DFT-HSE06 run on Si, Au_Si-C_Si pair, overall spin moment 0 μB when the defect charge is +1, 1 μB when it is 0 (remark: such values missed their lab check) finished: relaxation energy in charge state +1, from the equilibrium geometry of charge state 0 = 0.10 eV, dimensionless Huang–Rhys coupling constant S for the defect relaxing in charge state +1 from its charge 0 geometry = 5.0, effective vibrational energy ħΩ of the charge +1 state along the +1/0 configuration coordinate = 20 meV, relaxation energy in charge state 0, from the equilibrium geometry of charge state +1 = 0.11 eV, dimensionless Huang–Rhys coupling constant S for the defect relaxing in charge state 0 from its charge +1 geometry = 5.2, effective vibrational energy ħΩ of the charge 0 state along the +1/0 configuration coordinate = 21 meV